Computed values

We ran GGA-PBEsol on the band of the bend of OH bonded to Hf and Si (the higher in wavenumber of 2 such; one mode per cell) at the reacting site before the step Hf-O-H* + SiMe3(NMe2) → Hf-O-SiMe3* + HNMe2 (earlier: HfCl4 binds at O-H and loses Cl as HCl, then H2O replaces the grafted group's Cl with OH, releasing HCl (three times)) on α-cristobalite SiO2(101) with a single-silanol density of 4.9 nm⁻² (1.6 nm² cell) (remark: not checked against measurements) and found that its surface-normal component of the infrared intensity per cell is 31 km/mol.